DFT results

Within r2SCAN meta-GGA, CoNiAs4 (P2/m) is found to have an enthalpy of formation of -0.3 eV per atom.
CuZr4Se8 (F-43m) was studied in r2SCAN meta-GGA, where its enthalpy of formation equals -1.4 eV per atom.
LiPuCo2P2 (P-3m1) was studied in r2SCAN meta-GGA, where its enthalpy of formation equals -0.8 eV per atom.
Within r2SCAN meta-GGA, K4AcNp3O12 (Im-3m) is found to have an enthalpy of formation of -2.9 eV per atom.
Within r2SCAN meta-GGA, C36 TiCo2 (P63/mmc) is found to have an enthalpy of formation of -0.2 eV per atom.
Within r2SCAN meta-GGA, MnFe2Ru (I4/mmm) is found to have an enthalpy of formation of 0.0 eV per atom.
Within r2SCAN+rVV10, AgIn2SbTe2 (Cmc21) is found to have an enthalpy of formation of -0.2 eV per atom.
PdSnSe2 (Pmn21) was studied in r2SCAN meta-GGA, where its enthalpy of formation equals -0.4 eV per atom.
Within r2SCAN+rVV10, C3H5N9O3 (P21) is found to have an enthalpy of formation of 0.0 eV per atom.
Within r2SCAN+U, Bi17W3O34 (P1) is found to have an enthalpy of formation of -1.5 eV per atom.
Within r2SCAN+rVV10, C2H20GaNO14S2 (P21) is found to have an enthalpy of formation of -1.0 eV per atom.
Within r2SCAN meta-GGA, Sc3IrIn3Ge2 (P-62m) is found to have an enthalpy of formation of -0.7 eV per atom.
Within r2SCAN meta-GGA, FeCoNi4 (P21/m) is found to have an enthalpy of formation of 0.0 eV per atom.
Within r2SCAN+rVV10, MnAlTe4 (P2/m) is found to have an enthalpy of formation of -0.3 eV per atom.
LiPa9O20 (P-1) was studied in r2SCAN meta-GGA, where its enthalpy of formation equals -3.8 eV per atom.
FeCo6Ga5 (Cmmm) was studied in r2SCAN meta-GGA, where its enthalpy of formation equals -0.2 eV per atom.
La2AgGa (P4/mmm) was studied in r2SCAN meta-GGA, where its enthalpy of formation equals -0.5 eV per atom.
Ti6CP2 (C2/m) was studied in r2SCAN meta-GGA, where its enthalpy of formation equals -1.0 eV per atom.
Within r2SCAN+U, SrPu(BO3)2 (R-3) is found to have an enthalpy of formation of -3.1 eV per atom.
Li2ThSnCl8 (P-1) was studied in r2SCAN+rVV10, where its enthalpy of formation equals -2.0 eV per atom.
PbFeBr5 (C2/c) was studied in r2SCAN+U+rVV10, where its enthalpy of formation equals -0.7 eV per atom.
Within r2SCAN meta-GGA, RbRhIO6 (P312) is found to have an enthalpy of formation of -0.8 eV per atom.
Tm5Si2Sb2 (Cmce) was studied in r2SCAN meta-GGA, where its enthalpy of formation equals -1.0 eV per atom.
Within r2SCAN meta-GGA, Ti4InC2Te (P-6m2) is found to have an enthalpy of formation of -0.8 eV per atom.
Within r2SCAN meta-GGA, Tb3CuSnS7 (P63) is found to have an enthalpy of formation of -1.7 eV per atom.
Within r2SCAN meta-GGA, Ca3Ga2GeSi (Imm2) is found to have an enthalpy of formation of -0.7 eV per atom.
Ca5Sn2Bi6 (Pbam) was studied in r2SCAN+rVV10, where its enthalpy of formation equals -0.7 eV per atom.
YRe4B4 (P42/nmc) was studied in r2SCAN meta-GGA, where its enthalpy of formation equals -0.2 eV per atom.
Rb2InNpCl6 (P21/c) was studied in r2SCAN+U, where its enthalpy of formation equals -2.1 eV per atom.
Ba2Au4Ge5 (Fmmm) was studied in r2SCAN meta-GGA, where its enthalpy of formation equals -0.4 eV per atom.
Within r2SCAN meta-GGA, SrRh2(SeO3)4 (P2/m) is found to have an enthalpy of formation of -1.2 eV per atom.
Within r2SCAN meta-GGA, Zr4In2CN (P-3m1) is found to have an enthalpy of formation of -1.0 eV per atom.